Calculated properties

NaLiMnBr2Cl2 (space group #6) was studied in r2SCAN, where its total magnetic moment per atom equals 0.71 μB per atom.
Within HISS, the (010) surface of ordered Cs0.5K0.5C (space group #62) (8.8 Å slab) is found to have a conduction band minimum below the vacuum level of 0.69 eV.
A cobalt substitutional on nickel in ScRhNiZn (space group #216) (substituted fraction x = 1/8) was studied in HSE06 (remark: doubtful), where its density of electronic states g(E) within roughly 0.4 eV on either side of the Fermi level equals 0.227 states/eV per atom.
Pb substituting for Ag (3-fold site) in Ag2VAsO6 (space group P-1) (1 in 8) was studied in PBEsol, where its total magnetization of the cell equals 1 μB and its maximum local spin moment equals 0.216 μB.
Within HSE06, RbKBi2O4 (space group C2) is found to have a computed direct gap Eg,dir of 3.049 eV.
The (11-20) surface of Nb2WTiC4 (space group R3m) (4.6 Å film) was studied in HSE06, where its density of electronic states g(E) within roughly 0.2 eV on either side of the Fermi level equals 0.313 states/eV per atom.
A tin substitutional on aluminum in In5AlAs6 (space group #5) (substituted fraction x = 1/4) was studied in r2SCAN+D3(BJ) (remark: doubtful: it includes the strain energy of another functional's geometry), where its ΔE_sub equals 1.49 eV.
ordered Hf0.25Zr0.75S2 (space group #166) was studied in HSE06+D3, where its volume per atom equals 23.6 Å³/atom.
Within r2SCAN+rVV10, a gallium substitutional on aluminum (site 3 of 4) in TiNi2Al5 (space group #10) (substituted fraction x = 1/20) (remark: doubtful: it includes the strain energy of another functional's geometry) is found to have a ΔE_sub of 0.16 eV.
Within r2SCAN+SOC, the (101) surface of Sr2BiF2 (space group #139) (3.9 Å slab) is found to have a workfunction of 2.74 eV.
A neutral vacant bromine site in SnClBr (space group #62) (24-atom cell, chemical potentials of the pure elements) was studied in LDA (remark: doubtful: it includes the strain energy of another functional's geometry), where its defect formation enthalpy ΔHf equals 3.68 eV.
The (100) surface of MgZn2S2Se (space group #44) (11.7 Å slab) was studied in PET-OMat-S (machine-learned potential), where its surface energy per unit area equals 0.38 J m-2.